DFT results

| Crystal | Symmetry | Case | Method | Remark | Result |
|---|---|---|---|---|---|
| NiGaP | F-43m | on the lattice of NiAlP | DFT-PBEsol | - | density of states N(E) averaged over approximately EF ± 0.2 eV 0.284 states/eV per atom; Fermi velocity averaged over the Fermi surface 6.302 10⁵ m/s; largest single-site spin moment (m_max) 0.000 μB |
| IrZn2 | Fm-3m | - | optB88-vdW | - | density of states N(E) averaged over approximately EF ± 0.2 eV 0.336 states/eV per atom; Fermi velocity averaged over the Fermi surface 7.118 10⁵ m/s |
| Ti2Sn | P63/mmc | at 12 GPa | DFT (LDA) | doubtful: the average over energy may be far from the value at the Fermi level itself, and can even change the other way | density of states N(E) averaged over approximately EF ± 0.2 eV 0.563 states/eV per atom |
| Sr2AgAu4Sb3 | P-4m2 | - | MN15-L | - | density of states N(E) averaged over approximately EF ± 0.2 eV 0.294 states/eV per atom |
| NbRuIrMo | Pmmm | - | DFT (r2SCAN) | - | density of states N(E) averaged over approximately EF ± 0.2 eV 0.957 states/eV per atom; Fermi velocity averaged over the Fermi surface 5.393 10⁵ m/s; Drude ħω_p (rms average over x, y and z) 7.793 eV; bulk resistivity × MFP, directional mean 5.241 10⁻¹⁶ Ω m² |
| Zr2RuSi2 | Immm | - | DFT-PBEsol | - | density of states N(E) averaged over approximately EF ± 0.2 eV 0.564 states/eV per atom; modulus of rigidity (Hill average) 101.1 GPa; Young's modulus (Voigt–Reuss–Hill average) 255.5 GPa; Drude ħω_p (rms average over x, y and z) 3.374 eV; bulk resistivity × MFP, directional mean 16.54 10⁻¹⁶ Ω m²; Voigt-Reuss-Hill Poisson ratio ν_VRH 0.264 |
| NbMoCN | R3m | at 5 GPa | TPSS | - | density of states N(E) averaged over approximately EF ± 0.2 eV 0.426 states/eV per atom; Fermi velocity averaged over the Fermi surface 4.856 10⁵ m/s |
| Si4GeSn3 | R3m | -2% biaxial strain in the (0001) plane | DFT (LDA) | - | density of states N(E) averaged over approximately EF ± 0.2 eV 0.216 states/eV per atom |
| BaAu2InS4 | I222 | - | mBEEF | - | density of states N(E) averaged over approximately EF ± 0.2 eV 0.312 states/eV per atom |
| Ti2Co3Al | R-3m | - | AM05 | - | density of states N(E) averaged over approximately EF ± 0.2 eV 0.924 states/eV per atom |
| InPbTe | R-3m | - | r²SCAN+rVV10 | - | density of states N(E) averaged over approximately EF ± 0.2 eV 0.163 states/eV per atom |
| YRuAl | P-6m2 | on the lattice of YRuGa | DFT (LDA) | - | density of states N(E) averaged over approximately EF ± 0.2 eV 0.636 states/eV per atom; Fermi velocity averaged over the Fermi surface 4.825 10⁵ m/s |
| SrCu2Zn | R-3m | - | HSE03+SOC | - | density of states N(E) averaged over approximately EF ± 0.2 eV 0.413 states/eV per atom; Fermi velocity averaged over the Fermi surface 8.005 10⁵ m/s |
| Ta4Si2CN | P-3m1 | - | DFT (LDA) | - | density of states N(E) averaged over approximately EF ± 0.2 eV 0.361 states/eV per atom |
| Ta2WMoP4 | Pmm2 | - | hybrid DFT (HSE06) | - | density of states N(E) averaged over approximately EF ± 0.2 eV 0.279 states/eV per atom |
| YZrTi2P2 | I4mm | - | DFT-PBEsol | - | density of states N(E) averaged over approximately EF ± 0.2 eV 0.754 states/eV per atom; modulus of rigidity (Hill average) 80.32 GPa; Young's modulus (Voigt–Reuss–Hill average) 200.3 GPa; c11 204.3 GPa; c12 116.9 GPa; c13 73.98 GPa |
| V4CoZn | P4/mmm | - | rSCAN | - | density of states N(E) averaged over approximately EF ± 0.2 eV 1.088 states/eV per atom |
| HfW2TiSi4 | Pm | - | DFT-PBEsol | - | density of states N(E) averaged over approximately EF ± 0.2 eV 0.349 states/eV per atom; modulus of rigidity (Hill average) 105.8 GPa; Young's modulus (Voigt–Reuss–Hill average) 267.8 GPa; Voigt-Reuss-Hill Poisson ratio ν_VRH 0.266; longitudinal sound velocity vl (polycrystalline) 5.795 km/s; polycrystalline transverse sound velocity 3.274 km/s |
| MnNi3Ga2 | P-3m1 | +1.5% biaxial strain in the (0001) plane, other dimensions held | MS-PBEl | - | density of states N(E) averaged over approximately EF ± 0.2 eV 0.602 states/eV per atom; near-EF spin polarization -25.65 %; largest single-site spin moment (m_max) 3.771 μB |
| Pt2AgAu | P2/m | +2% biaxial strain in the (001) plane, other dimensions held | SOGGA | - | density of states N(E) averaged over approximately EF ± 0.2 eV 0.554 states/eV per atom; Fermi velocity averaged over the Fermi surface 5.578 10⁵ m/s; strain energy per atom 19.18 meV atom⁻¹; mean in-plane normal stress in the tension-positive convention 9.258 GPa |
| LaYAl2 | Amm2 | on the lattice of LaYGa2 | DFT (LDA) | - | density of states N(E) averaged over approximately EF ± 0.2 eV 0.939 states/eV per atom; Fermi velocity averaged over the Fermi surface 2.412 10⁵ m/s |
| LiZrSe2 | P-3m1 | - | HSEsol | - | density of states N(E) averaged over approximately EF ± 0.2 eV 0.342 states/eV per atom; Fermi velocity averaged over the Fermi surface 6.104 10⁵ m/s |
| La3CoSb | Pm-3m | - | SCAN | - | density of states N(E) averaged over approximately EF ± 0.2 eV 0.803 states/eV per atom |
| TaAgCo2 | P4/mmm | on the lattice of TaAgAl2 | hybrid DFT (HSE06) | - | density of states N(E) averaged over approximately EF ± 0.2 eV 0.670 states/eV per atom; Fermi velocity averaged over the Fermi surface 4.789 10⁵ m/s |